{"formula": "β-gallium oxide", "case": "O-Hf pair (O_i–Hf_Ga), charge +1, on the Ga site with 6 O at 1.94 to 2.07 Å and the O site with 3 Ga at 1.84 to 1.94 Å, atom: Hf with 7 O at 2.03 to 2.18 Å, part of the defect", "xc": "HSE06 ΔSCF on r²SCAN geometries", "remark": "such values missed their lab check, which had only other elements; the frozen core may make Hf's shifts 10 to 20% too large", "Hf 4f BE shift referenced to the hafnium-on-gallium defect with charge +1 [eV]": 0.00}